Calculated properties

| Crystal | Space group | Theory | Calculated band-gap energy [eV] |
|---|---|---|---|
| MnTiHfSr3O9 | P3m1, #156 | DD-r²SCANH | 3.65 |
| ZrTa2Al4 | I4/mmm | rSCAN | 0.00 |